Simulation summary

DFT-PBEsol run on rhombohedral LiCrSe2 (space group No. 166) finished: enthalpy of formation = -0.8 eV/atom
DFT-HSE06 run on V3AgS6 (space group R-3) (remark: doubtful: it includes the strain energy of another functional's geometry) finished: enthalpy of formation = -0.8 eV/atom
DFT (LDA) run on θ-Al2Cu (space group No. 140) (remark: doubtful: it includes the strain energy of another functional's geometry) finished: enthalpy of formation = -0.2 eV/atom; vs expt.: formation enthalpy -40.2 kJ/mol (θ)
r2SCAN+D3(BJ) run on rhombohedral Zn7S4Se3 (space group No. 160) finished: enthalpy of formation = -0.9 eV/atom
r2SCAN+D3(BJ)+SOC run on rhombohedral Mo2GaC (space group No. 160) (remark: doubtful: it includes the strain energy of another functional's geometry) finished: enthalpy of formation = -0.2 eV/atom
DFT-PBEsol run on Co5Cu3Al2 (space group Pm) finished: enthalpy of formation = 0.1 eV/atom
r2SCAN+D3(BJ) run on MoReS4 (space group Pc), sheet, 1 layer finished: enthalpy of formation = -0.6 eV/atom
r2SCAN+SOC run on rhombohedral Ca2Mg3Ga (space group No. 166) (remark: doubtful: it includes the strain energy of another functional's geometry) finished: enthalpy of formation = -0.2 eV/atom
DFT (LDA) run on AgGaOS (space group P21/c) (remark: doubtful: it includes the strain energy of another functional's geometry) finished: enthalpy of formation = -1.0 eV/atom
PET-OMat-S (machine-learned potential) run on tetragonal Zr2Nb2CN (space group No. 99) finished: enthalpy of formation = -0.6 eV/atom
r2SCAN+rVV10 run on Au2Cu3 (space group R-3m) finished: enthalpy of formation = 0.1 eV/atom
r2SCAN+SOC run on trigonal Rb2LiRhBr6 (space group No. 164) (remark: doubtful: it includes the strain energy of another functional's geometry) finished: enthalpy of formation = -1.5 eV/atom